DFT results

[r2SCAN+U] V(OH)₃ in P1̄, no. 2: number of 3d electrons per vanadium atom in filled states = 3.1, centre of gravity of the occupied V 3d states with respect to the top of the valence band = -2.26 eV, number of 2p electrons per oxygen atom in filled states = 5.0, centre of gravity of the occupied O 2p states with respect to the top of the valence band = -4.90 eV, number of 1s electrons per hydrogen atom in filled states = 0.3, centre of gravity of the occupied H 1s states with respect to the top of the valence band = -7.48 eV
[r2SCAN] La₃AgIn₃ in C2/m, no. 12: number of 5d electrons per lanthanum atom in filled states = 2.0, occupied La 5d band center relative to the Fermi level = -1.53 eV, number of 4f electrons per lanthanum atom in filled states = 0.1, occupied La 4f band center relative to the Fermi level = -0.92 eV, number of 4d electrons per silver atom in filled states = 9.7, occupied Ag 4d band center relative to the Fermi level = -4.84 eV
[r2SCAN] TiTaC₂ in P4/mmm, no. 123: number of 3d electrons per titanium atom in filled states = 2.7, occupied Ti 3d band center relative to the Fermi level = -3.76 eV, number of 5d electrons per tantalum atom in filled states = 3.7, number of 2p electrons per carbon atom in filled states = 3.4, occupied C 2p band center relative to the Fermi level = -4.23 eV
[r2SCAN] Cs₂Rb₃KF₆ in C2/m, no. 12: number of 5p electrons per cesium atom in filled states = 5.9, centre of gravity of the occupied Cs 5p states with respect to the top of the valence band = -5.22 eV, number of 4p electrons per rubidium atom in filled states = 6.0, centre of gravity of the occupied Rb 4p states with respect to the top of the valence band = -7.58 eV, number of 3p electrons per potassium atom in filled states = 6.0, centre of gravity of the occupied K 3p states with respect to the top of the valence band = -10.36 eV
[r2SCAN+rVV10] LaY2As3 in P-3m1: number of 4p electrons per arsenic atom in filled states = 4.0, occupied As 4p band center relative to the Fermi level = -2.02 eV
[r2SCAN] SrRh₂P₂ in I4/mmm, no. 139: number of 4d electrons per rhodium atom in filled states = 8.2, occupied Rh 4d band center relative to the Fermi level = -3.93 eV, number of 3p electrons per phosphorus atom in filled states = 3.8, occupied P 3p band center relative to the Fermi level = -4.67 eV
[r2SCAN+rVV10] Cs₃Y₂PaS₆ in C2/m, no. 12: number of 5p electrons per cesium atom in filled states = 5.9, occupied Cs 5p band center relative to the Fermi level = -10.65 eV, number of 4d electrons per yttrium atom in filled states = 1.8, number of 6d electrons per protactinium atom in filled states = 2.5, number of 5f electrons per protactinium atom in filled states = 1.8, occupied Pa 5f band center relative to the Fermi level = -1.84 eV
[r2SCAN+U+rVV10] CoMnBr₄ in C2/m, no. 12: number of 3d electrons per cobalt atom in filled states = 7.3, centre of gravity of the occupied Co 3d states with respect to the top of the valence band = -3.76 eV, number of 3d electrons per manganese atom in filled states = 5.2, centre of gravity of the occupied Mn 3d states with respect to the top of the valence band = -3.21 eV, number of 4p electrons per bromine atom in filled states = 5.5, centre of gravity of the occupied Br 4p states with respect to the top of the valence band = -2.31 eV
[r2SCAN+rVV10] Eu6In2NH in Fm-3m: number of 5p electrons per indium atom in filled states = 2.2, occupied In 5p band center relative to the Fermi level = -1.01 eV, number of 2p electrons per nitrogen atom in filled states = 3.9, occupied N 2p band center relative to the Fermi level = -3.01 eV, number of 1s electrons per hydrogen atom in filled states = 1.2, occupied H 1s band center relative to the Fermi level = -4.67 eV
[r2SCAN] ScZrZn₃ in Cmcm, no. 63: number of 3d electrons per scandium atom in filled states = 2.1, occupied Sc 3d band center relative to the Fermi level = -1.33 eV, number of 4d electrons per zirconium atom in filled states = 3.6, occupied Zr 4d band center relative to the Fermi level = -1.62 eV, number of 3d electrons per zinc atom in filled states = 9.9, occupied Zn 3d band center relative to the Fermi level = -7.20 eV
[r2SCAN] AgIr₅S₈ in F4̄3m, no. 216: number of 4d electrons per silver atom in filled states = 9.7, occupied Ag 4d band center relative to the Fermi level = -4.32 eV, number of 5d electrons per iridium atom in filled states = 7.6, occupied Ir 5d band center relative to the Fermi level = -3.10 eV, number of 3p electrons per sulfur atom in filled states = 4.4, occupied S 3p band center relative to the Fermi level = -4.84 eV
[r2SCAN] Ba₂AgAu₄Sn₃ in P4̄m2, no. 115: number of 5p electrons per barium atom in filled states = 6.0, occupied Ba 5p band center relative to the Fermi level = -13.71 eV, number of 4d electrons per silver atom in filled states = 9.9, occupied Ag 4d band center relative to the Fermi level = -4.54 eV, number of 5d electrons per gold atom in filled states = 9.7, occupied Au 5d band center relative to the Fermi level = -4.71 eV
[r2SCAN+rVV10] La₄PtTe₃ in Cmmm, no. 65: number of 5s electrons per tellurium atom in filled states = 1.6, occupied Te 5s band center relative to the Fermi level = -11.87 eV, number of 5p electrons per tellurium atom in filled states = 4.4, occupied Te 5p band center relative to the Fermi level = -3.60 eV
[r2SCAN] CaZnAl in R3̄m, no. 166: number of 3d electrons per zinc atom in filled states = 10, occupied Zn 3d band center relative to the Fermi level = -7.40 eV, number of 3p electrons per aluminum atom in filled states = 2.9, occupied Al 3p band center relative to the Fermi level = -2.67 eV
[r2SCAN] La₃(TeO₆)(BO₃) in P6₃, no. 173: number of 5d electrons per lanthanum atom in filled states = 1.1, centre of gravity of the occupied La 5d states with respect to the top of the valence band = -2.28 eV, number of 4f electrons per lanthanum atom in filled states = 0.2, centre of gravity of the occupied La 4f states with respect to the top of the valence band = -1.36 eV, number of 2p electrons per boron atom in filled states = 1.0, centre of gravity of the occupied B 2p states with respect to the top of the valence band = -3.97 eV
[r2SCAN] Sr₂Mg₃Au₄Al in P4̄m2, no. 115: number of 5d electrons per gold atom in filled states = 9.8, occupied Au 5d band center relative to the Fermi level = -5.01 eV, number of 3p electrons per aluminum atom in filled states = 3.0, occupied Al 3p band center relative to the Fermi level = -2.57 eV
[r2SCAN] KCoOsP₂ in I4̄m2, no. 119: number of 3p electrons per potassium atom in filled states = 6.0, occupied K 3p band center relative to the Fermi level = -14.73 eV, number of 3d electrons per cobalt atom in filled states = 8.0, occupied Co 3d band center relative to the Fermi level = -1.68 eV, number of 5d electrons per osmium atom in filled states = 7.2, occupied Os 5d band center relative to the Fermi level = -3.40 eV
[r2SCAN] Ti₃Ir₂Pt in Cmmm, no. 65: number of 3d electrons per titanium atom in filled states = 2.8, occupied Ti 3d band center relative to the Fermi level = -2.46 eV, number of 5d electrons per iridium atom in filled states = 8.0, occupied Ir 5d band center relative to the Fermi level = -3.38 eV, number of 5d electrons per platinum atom in filled states = 8.8, occupied Pt 5d band center relative to the Fermi level = -4.34 eV
[r2SCAN] TiFeP in Pnma: number of 3d electrons per titanium atom in filled states = 3.1, occupied Ti 3d band center relative to the Fermi level = -2.51 eV, number of 3d electrons per iron atom in filled states = 6.8, occupied Fe 3d band center relative to the Fermi level = -2.81 eV, number of 3p electrons per phosphorus atom in filled states = 3.9, occupied P 3p band center relative to the Fermi level = -5.26 eV
[r2SCAN+rVV10] C₆H₁₃FO₅ in P2₁, no. 4: number of 2p electrons per carbon atom in filled states = 2.6, centre of gravity of the occupied C 2p states with respect to the top of the valence band = -5.17 eV, number of 1s electrons per hydrogen atom in filled states = 0.6, centre of gravity of the occupied H 1s states with respect to the top of the valence band = -5.37 eV, number of 2p electrons per oxygen atom in filled states = 4.8, centre of gravity of the occupied O 2p states with respect to the top of the valence band = -3.61 eV
[r2SCAN] KSc₂InS₄ in P6̄m2, no. 187: number of 3p electrons per potassium atom in filled states = 6.0, centre of gravity of the occupied K 3p states with respect to the top of the valence band = -14.08 eV, number of 3d electrons per scandium atom in filled states = 1.6, number of 5s electrons per indium atom in filled states = 1.8, centre of gravity of the occupied In 5s states with respect to the top of the valence band = -3.02 eV, number of 5p electrons per indium atom in filled states = 1.0
[r2SCAN+U] RbU3O9 in Cmmm: number of 4p electrons per rubidium atom in filled states = 6.0, centre of gravity of the occupied Rb 4p states with respect to the top of the valence band = -10.61 eV, number of 6d electrons per uranium atom in filled states = 1.6, centre of gravity of the occupied U 6d states with respect to the top of the valence band = -3.99 eV, number of 5f electrons per uranium atom in filled states = 2.4, centre of gravity of the occupied U 5f states with respect to the top of the valence band = -2.47 eV
[r2SCAN] LuYO₃ in C2, no. 5: number of 2p electrons per oxygen atom in filled states = 4.9, centre of gravity of the occupied O 2p states with respect to the top of the valence band = -1.76 eV
[r2SCAN] Lu₂Nb₂O₇ in Fd3̄m, no. 227: number of 2p electrons per oxygen atom in filled states = 4.9, occupied O 2p band center relative to the Fermi level = -5.76 eV
[r2SCAN] Zr₂Co₁₅Ni₂ in R3̄m, no. 166: number of 4d electrons per zirconium atom in filled states = 3.1, occupied Zr 4d band center relative to the Fermi level = -2.80 eV, number of 3d electrons per cobalt atom in filled states = 7.8, occupied Co 3d band center relative to the Fermi level = -2.96 eV, number of 3d electrons per nickel atom in filled states = 8.8, occupied Ni 3d band center relative to the Fermi level = -2.18 eV
[r2SCAN] HfZrTiNi₃PdAs₄ in Pm, no. 6: number of 5d electrons per hafnium atom in filled states = 3.2, occupied Hf 5d band center relative to the Fermi level = -3.28 eV, number of 4d electrons per zirconium atom in filled states = 3.1, occupied Zr 4d band center relative to the Fermi level = -3.02 eV, number of 3d electrons per titanium atom in filled states = 3.0, occupied Ti 3d band center relative to the Fermi level = -2.36 eV
[r2SCAN] CaRhSn in P-62m: number of 4d electrons per rhodium atom in filled states = 8.7, occupied Rh 4d band center relative to the Fermi level = -2.00 eV, number of 5s electrons per tin atom in filled states = 1.5, occupied Sn 5s band center relative to the Fermi level = -7.55 eV, number of 5p electrons per tin atom in filled states = 3.0, occupied Sn 5p band center relative to the Fermi level = -2.80 eV
[r2SCAN] Ca3Ga3TaSi2O14 in P321: number of 4s electrons per gallium atom in filled states = 0.5, centre of gravity of the occupied Ga 4s states with respect to the top of the valence band = -5.61 eV, number of 4p electrons per gallium atom in filled states = 0.8, centre of gravity of the occupied Ga 4p states with respect to the top of the valence band = -3.42 eV, number of 5d electrons per tantalum atom in filled states = 2.3, centre of gravity of the occupied Ta 5d states with respect to the top of the valence band = -3.33 eV
[r2SCAN+rVV10] NdAuSb2 in P4/nmm: number of 5p electrons per antimony atom in filled states = 3.5, occupied Sb 5p band center relative to the Fermi level = -2.98 eV
[r2SCAN] AuSc₆Se₃S₂ in C2/m, no. 12: number of 5d electrons per gold atom in filled states = 9.5, occupied Au 5d band center relative to the Fermi level = -5.57 eV, number of 3d electrons per scandium atom in filled states = 2.0, occupied Sc 3d band center relative to the Fermi level = -3.01 eV, number of 4p electrons per selenium atom in filled states = 4.8, occupied Se 4p band center relative to the Fermi level = -4.93 eV
[r2SCAN+U] Na₂Ni(SeO₄)₂·2H₂O in P1̄, no. 2: number of 3d electrons per nickel atom in filled states = 8.2, centre of gravity of the occupied Ni 3d states with respect to the top of the valence band = -1.94 eV, number of 1s electrons per hydrogen atom in filled states = 0.4, centre of gravity of the occupied H 1s states with respect to the top of the valence band = -7.08 eV, number of 4p electrons per selenium atom in filled states = 1.4, centre of gravity of the occupied Se 4p states with respect to the top of the valence band = -5.36 eV
[r2SCAN+rVV10] C₈H₈ClNO₆ in P1̄, no. 2: number of 2p electrons per carbon atom in filled states = 2.7, centre of gravity of the occupied C 2p states with respect to the top of the valence band = -4.62 eV, number of 1s electrons per hydrogen atom in filled states = 0.6, centre of gravity of the occupied H 1s states with respect to the top of the valence band = -5.84 eV, number of 2p electrons per oxygen atom in filled states = 4.7, centre of gravity of the occupied O 2p states with respect to the top of the valence band = -3.02 eV